Simulation summary

optPBE-vdW predicts that neutral N in an interstitial position (Nᵢ) in Rh₃Cu₅ (R3̄m, rhombohedral) (32-atom host supercell, Rh-rich regime) (remark: doubtful: it includes the strain energy of another functional's geometry) has an E_f of 1.08 eV.

HSE06 predicts that Zr₂Ni₄GaSb(101̄0) (P3̄m1, trigonal) (t_film = 7.1 Å) has a work function Φ of 3.68 eV.

HSE06+D3 predicts that orthorhombic silicon disulfide has a calculated largest gap near EF of 4.065 eV and a calculated E_LUMO − E_HOMO of 4.065 eV.

HSE06 predicts that Sn₅HgSe₆(010) (C2/m, monoclinic) (t_film = 12.5 Å) has a calculated lowest direct bandgap of 0.930 eV.

vdW-DF3-opt1 predicts that the (110) surface of In2SeS (Pmn21) (11.4 Å film) (remark: doubtful: it includes the strain energy of another functional's geometry) has a specific surface energy of 0.81 J m-2.

HISS predicts that the (010) surface of Cu2SiTe3 (Cc) (18.7 Å film) has a calculated lowest direct bandgap of 1.074 eV.

PBEsol gives MnFe₂Ge(110) (F4̄3m, cubic) (t_film = 7.9 Å) a nearest-neighbor distance averaged over all atoms of 2.408 Å, a distance between the top and bottom atomic planes of the slab of 6.567 Å and a closest atom–atom distance of 2.362 Å.

PBEsol gives monoclinic tungsten diphosphide(010) (t_film = 9.4 Å) a density of states within about 0.2 eV of the Fermi energy of 0.451 states/eV per atom.

HISS predicts that the (100) surface of Pd7AlGe2 (I4/mmm) (8.0 Å film) has a calculated energy gap of 0.00 eV.

HISS gives Cl substituting for O (next to 2 Ru) in layered perovskite Sr2RuO4 (I4/mmm) (12.5% Cl) a density of states within about 0.4 eV of the Fermi energy of 0.140 states/eV per atom.

LDA gives PtAu₃(112̄0) (P6̄m2, hexagonal) (t_film = 8.4 Å) (remark: doubtful: it includes the strain energy of another functional's geometry) a specific surface energy of 1.85 J m-2.

r2SCAN predicts that a Bi-on-S substitution (Bi_S) (site 2 of 3) in La₃CuSiS₇ (P6₃, hexagonal) (substituted fraction x = 1/14) has an a-axis lattice constant of 10.43 Å, a cell parameter along the c axis of 5.957 Å, a mean dopant–nearest-neighbour distance of 2.582 Å and a change in cell volume per atom of 3.788 %.